With DFT-PBEsol, we obtain for tetragonal HfZr$_3$O$_8$ in P$\bar{4}$2m an a of 5.063 Å and a c-axis lattice parameter of 5.169 Å.

Calculations on the neutral N vacancy in trigonal Hf$_4$Al$_2$CN in P$\bar{3}$m1 (32-atom cell) with DFT-PBE yield a D(E) averaged from about 0.4 eV below to about 0.4 eV above E$_F$ of 0.442 states/eV per atom.

With vdW-DF-C09, we obtain for SnTiGe4O12 in C2 an electron effective mass m* of 0.45 m0.

Calculations on the neutral Pb vacancy in tetragonal Ru$_4$Pb$_4$O$_{13}$ in I$\bar{4}$m2 (42-atom cell, from the pure elements) with RPBE (remark: doubtful: it includes the strain energy of another functional's geometry) yield a formation energy of 1.2 eV.

With DFT (LDA), we obtain for the (010) surface of Ti2N2O in Cc (5.1 Å film) a VBM depth below vacuum of 6.3 eV.

Calculations on θ-Al$_2$O$_3$ (100) in C2/m (5.8 Å film) with SevenNet-0 (machine-learned potential) yield a surface energy γ of 0.6 J m⁻². Measurements on Al2O3 (phase not stated) find a mean surface energy of 0.905 J/m² (face).

Calculations on corundum-type In2O3 in R-3c with revPBE+D3 yield a calculated largest E$_g$ near the Fermi energy of 1.459 eV and a calculated HOMO-LUMO gap of 1.459 eV. In experiments on it, the optical gap is 3.7 eV (corundum (α)).

With SCAN, we obtain for rhombohedral CoAlO$_3$ (10$\bar{1}$1) in R$\bar{3}$ (7.9 Å film) an electron affinity (EA) of 5.5 eV.